Q: What does r2SCAN on HSE06 geometries give for the titanium–lutetium complex (Ti_Hf–Lu_Hf) in monoclinic hafnium(IV) oxide (P21/c, #14) (charge +2, spin 3/2, about C1 symmetry, nucleus: Ti with 7 O at 1.83 to 2.21 Å, part of the defect, 2.12 Å from the atom with the most spin) (remark: not checked against measurements)?
A: The ⁴⁷Ti QCC is -33.8 MHz.

Task: estimate the r2SCAN meta-GGA result for interstitially incorporated Rh in amorphous CaMgSi2O6 (net charge +3, Fermi energy at midgap, cell average over ground-state sites) (remark: not checked against measurements; a learned potential made the glass).
Answer: solution energy relative to bulk Rh 4.22 eV and insertion energy relative to an isolated Rh atom -1.19 eV

Task: estimate the r2SCAN meta-GGA result for an O atom (bonded to 1 Ga and 3 Zn at 1.92 to 2.13 Å) in amorphous Ga-Zn mixed oxide with a molar Ga-to-Zn ratio of 1:5 (quenched, defect-free, sample ID 5) (remark: such values missed their lab check; a learned potential made the glass; the sign means little, as η is near 1).
Answer: ¹⁷O NMR quadrupolar coupling parameter C_Q -3.91 MHz and electric field gradient asymmetry parameter 0.93

Q: What does ωB97X-D3(BJ) give for gaseous MoO2(CH3CH(CH3)O)I?
A: The dipole moment μ is 4.06 D.

Q: What does r2SCAN+rVV10 with HSE06 band edges give for a tantalum interstitial in ordered Mg0.5Zn0.5Se (P-4m2, #115) (alloy with an ordered atomic arrangement) (remark: a lower state may be missing; a charge may not be stable)?
A: The highest stable charge state is 4 e.

Q: What does HSE06 on r2SCAN geometries give for an In atom (bonded to 5 O at 2.12 to 2.25 Å) in amorphous In-Ga mixed oxide with a molar In-to-Ga ratio of 2:1 (quenched, defect-free, sample ID 3) (remark: such values missed their lab check, which had only other elements; a learned potential made the glass; the sign means little, as η is near 1)?
A: The quadrupole coupling constant C_Q of ¹¹⁵In is -170 MHz.

Task: estimate the PW6B95-D3(BJ)//ωB97X-D3(BJ) result for the protolytic elimination of C2H6 from Al(C2H5)I2 + HI to form AlI3 in the gas phase (remark: the same calculation in ωB97M-V missed its lab check on activation energies).
Answer: ΔH‡(298 K) relative to separated reactants on the singlet surface 9.2 kJ/mol

Task: estimate the r2SCAN+rVV10 result for WSe2 (tungsten(IV) selenide) (P63/mmc, #194) (2H polytype, [10-10] uniaxial tension, all other stress components zero).
Answer: lateral strain normal to both the tensile axis and [-12-10] at 1% elongation -0.1 %, lateral strain normal to both the tensile axis and [-12-10] at 2.5% elongation -0.4 %, lateral strain normal to both the tensile axis and [-12-10] at 5% elongation -0.9 %, lateral strain normal to both the tensile axis and [-12-10] at 7.5% elongation -1.5 %, lateral strain normal to both the tensile axis and [-12-10] at 10% elongation -2.0 % and lateral strain normal to both the tensile axis and [-12-10] at 12.5% elongation -2.5 %

Q: What does HISS give for a substitutional bismuth impurity at the titanium site in anatase (titanium(IV) oxide) (total magnetic moment 1 μB for q = 0 and 0 μB for q = -1) (remark: one charge is never the lowest (negative U); this method missed its lab check)?
A: The E(−/0) - E_VBM is 2.91 eV and the E_CBM - E(−/0) is 1.55 eV.

Q: What does HSE06 on r2SCAN geometries give for a Ga atom (bonded to 5 O; 3.16 Å from the defect) at an O vacancy with one H 2.3 Å away (charge -1; as H on metal; the missing O was bonded to 3 In and 1 Ga; the metals nearest to the vacant site are In at 1.9 Å, In at 1.9 Å, Ga at 2.1 Å, In at 2.6 Å and Ga at 3.6 Å) in amorphous InGaZnO4 (remark: such values missed their lab check; a learned potential made the glass; it may ionize in a larger cell; metals trap two of the electrons, and in HSE06 such forms are almost never as stable as charge +1)?
A: The ⁷¹Ga quadrupole coupling constant (C_Q) is -22.5 MHz.

Task: estimate the HSE06 on r2SCAN geometries result for an O atom (bonded to 4 Zn at 1.96 to 2.01 Å) in amorphous In-Zn mixed oxide with a molar In-to-Zn ratio of 1:3 (quenched, defect-free, sample ID 7) (remark: such values missed their lab check; a learned potential made the glass).
Answer: ¹⁷O NMR quadrupolar coupling parameter C_Q -1.50 MHz

Q: What does spin-polarized r2SCAN+rVV10 on geometries relaxed without spin give for a shorted metal-ferroelectric-metal structure of Pca2_1 Hf0.5Zr0.5O2(001) with Ta-terminated TaN(111) as top and bottom electrodes (ordered alloy slab spanning 8 cation planes, NaCl-structure TaN constrained to the film's in-plane lattice, one domain, abrupt interfaces, 1/2 extra hydrogen per outermost cation at the top interface, P referenced to cubic fluorite and pointing at that interface) (remark: not checked against measurements; an electrode reconstructed; an electrode reconstructed in the reference capacitor; includes any change in the interface's reconstruction)?
A: The energy of hydrogenating the interface from its stoichiometric state, referenced to H2 at 0 K, uncorrected is -1.10 eV per H added.

Q: What does HSE06 hybrid DFT give for interstitial O near the a-HfO2/a-In3GaZn2O8 interface (0.3 Å deep in amorphous In3GaZn2O8 measured from interface 2, 0 state with 1 Hf, 1 In and 1 O neighbours, -2 state with 2 Hf and 1 In neighbours) (remark: one site in one model; the glass itself may hold the carrier; its depth differs with its charge; this method missed its lab check)?
A: The (0/-2) charge transition level above the a-In3GaZn2O8 VBM is 2.15 eV, the E_C − E_t (0/-2, a-In3GaZn2O8) is 0.12 eV, the (0/-2) charge transition level above the a-HfO2 VBM is 2.12 eV and the E_C − E_t (0/-2, a-HfO2) is 3.43 eV.

Q: What does r2SCAN meta-GGA give for the recoil ejection of Cl from the surface of bare p(2×2) buckled-dimer (100) surface of silicon modified by adding 10.2 chlorine atoms per square nanometer (1.18 nm² slab at 0 K, outermost Cl launched along the outward normal, 1 bond to substrate Si) (remark: this method missed its lab check on differences between elements' cohesive energies)?
A: The neutral Cl removal energy at frozen geometry is 4.32 eV.

Task: estimate the r2SCAN+rVV10 result for the reaction Ni* + HCOOH(g) → Ni(HCOO)(g) + 0.5 H2(g) at the added Ni atom (originally bonded to 3 Ni) on adatom-bearing Ni(111) (1.30 nm² surface cell) (remark: not checked against measurements).
Answer: overall reaction energy per atom removed 2.03 eV

Task: estimate the RPBE//rev-vdW-DF2 result for O2 dissociation (O2* → 2 O*) on Ru(0001) with 2.9 preadsorbed PF3 per nm² (surface cell area 1.02 nm²) (remark: not checked against measurements; an adsorbed state may be short-lived).
Answer: surface reaction energy ΔE, each adsorbate in its own cell -3.44 eV

Task: estimate the RPBE//rev-vdW-DF2 result for the reaction Si2H6* → 2 SiH3* on Ir(111) precovered with 3.1 acac per nm² (1.61 nm² cell, acac: acetylacetonate) (remark: not checked against measurements; it may split as it lands; a bond is so stretched that an adsorbate may be little more than its pieces; the layer rearranges into a higher form than its reference, and a lower one may exist; the layer has a lower arrangement that the search missed; the search may have missed a lower arrangement of the layer).
Answer: surface reaction energy ΔE, each adsorbate in its own cell -1.25 eV

Task: estimate the RPBE//rev-vdW-DF2 result for SiHI2 adsorbed on Co/Si-terminated CoSi(100) precovered with 20.5 Co per nm² (1.17 nm² cell) (remark: the same calculation in rev-vdW-DF2 missed its lab check on clean surfaces; an adsorbed state may be short-lived).
Answer: formation energy E_f with respect to gaseous HI, SiH4 and H2 -2.57 eV and change in adsorption energy relative to the clean surface (positive = weaker binding) -0.09 eV

Task: estimate the HSE06 at r2SCAN's lattice result for the vacancy–silicon complex (V_Sb–Si_Sb) in GaSb (gallium(III) antimonide) (charge 0, C1 symmetry, local vibrational mode: the 2nd highest of 3).
Answer: ω_harm (64-site cell, 1 k-point) 369 cm⁻¹

Task: estimate the LAK on r2SCAN geometries result for an O atom (bonded to 4 In; 3.70 Å from the defect) at an O vacancy holding one H (charge +1; as H on metal; the missing O was bonded to 3 In and 1 Ga; nearest metals In at 2.1 Å, Ga at 2.2 Å, In at 2.2 Å, In at 2.5 Å and In at 3.4 Å) in amorphous In-Ga mixed oxide with a molar In-to-Ga ratio of 3:1 (remark: such values missed their lab check; a learned potential made the glass).
Answer: ¹⁷O NMR quadrupolar coupling parameter C_Q -1.86 MHz

Q: What does ωB97M-V/SMD//B3LYP-D4 give for the aqueous oxidation of the Ga-P bond of Ga(OH)2(H2O)-PH2 (a cluster model of GaP) by H2O2 (2 further explicit waters, etchant at 1 mol/L, multistep oxidation) (remark: this method missed its lab check; includes the metal's uptake of water; the metal may hold too few waters)?
A: The relative electronic energy of the pre-reactive complex (separated reactants set to zero) is -69.4 kJ/mol, the electronic energy ΔE of transition state 1 (2 hydrogen transfers and Ga–O bond formation) referenced to the free reactants is -5.6 kJ/mol, the first-intermediate electronic energy (after the metal binds a new group other than water, before bond cleavage) referenced to the reactants at infinite separation is -58.5 kJ/mol, the electronic energy of the second saddle point (2 H transferred) relative to the separated-reactant asymptote is 27.4 kJ/mol, the electronic energy of the second reaction intermediate referenced to the free reactants (before bond cleavage, metal bearing a new non-water ligand) is -39.2 kJ/mol and the electronic energy change from the isolated reactants to the product complex is -395.0 kJ/mol.

Task: estimate the DLPNO-CCSD(T)/CBS//B3LYP-D4 plus ωB97M-V/SMD solvation result for the aqueous cleavage of the Si-O bond of SiF3-OSi(OH)3 (a cluster model of SiO2) by OH⁻ (no further explicit waters, etchant at 1 mol/L, associative path) (remark: this method missed its lab check; the change with temperature is unreliable; with so few waters the barrier may be far off).
Answer: log10(k_Eyring/s⁻¹) per bond at 80 °C with 1 mol/L etchant 0.3

Task: estimate the HSE06 hybrid DFT result for an In vacancy with added 2 H near the interface of amorphous HfO2 on amorphous In2O3 (3.0 Å into the amorphous In2O3 from interface 1) (remark: one site in one model; this method missed its lab check).
Answer: Fermi-contact term A_iso for O-17, atom of highest spin density, q = +2 -29.8 MHz

Task: estimate the RPBE//rev-vdW-DF2 result for the reaction Al(C2H5)Cl* → AlCl* + C2H5* on Al-terminated D023-ZrAl3(110).
Answer: activation energy from the adsorbed reactant 0.43 eV